Calculated properties

At the an index that was given by hand level, K3Y2ScS6 (No. 12) (gap: HSE06, wavelength: 193, period: 100, width: 30, height: 150) (remark: with an index that was given by hand) shows an extinction ratio of the wire-grid polariser at a wavelength of 193 nm of 62.9 dB, a WGP transmission T (λ = 193 nm) of 28 %, an index of refraction of the film at 193 nm of 2.21 and a film extinction coefficient at 193 nm of 1.18.
At the r²SCAN level, Zr5S8 (No. 166) shows a calculated band gap of 0.00 eV.
At the r2SCAN+rVV10 level, PbSnSb2Te2 (No. 156) shows an elastic shear modulus of 23 GPa and an elastic modulus (E) of 56 GPa.
At the r²SCAN level, Ag4MgBeSi2Se8 (No. 81) shows a total magnetic moment per atom of 0.00 Bohr magnetons per atom.
At the r2SCAN+rVV10 level, CsLi3Mg3Bi2Se2 (No. 119) shows a total magnetic moment per atom of 0.00 Bohr magnetons per atom.
According to r²SCAN, a (10-11) slab of Cs3Mo2N5 (No. 167) has a surface formation energy of 0.67 J m-2.
At the r2SCAN, for the best-conducting or the mean polarisation level, Zr2CN (No. 227) (remark: above a zero of ε1 at 2.09 eV that is too damped to count) shows a lowest plasmon energy ħω_p (highest-conductivity or averaged polarization) of 15.33 eV.
According to HSE, Mg2BeP2 (No. 156) has a calculated band gap of 1.46 eV.